formula & symmetry & theory & net magnetic moment μ [μB per atom] \\
\hline
orthorhombic Ca$_2$Hf$_3$S$_8$ & Pbam, no. 55 & r2SCAN & 0.0 \\